Calculated properties

YScB$_{4}$ (P6/mmm); HSE12s; DOS near E$_{F}$ (about ±0.4 eV) 0.244 states/eV per atom
Sn$_{3}$Ge$_{3}$Si (Cm); DFT (r2SCAN); DOS near E$_{F}$ (about ±0.4 eV) 0.049 states/eV per atom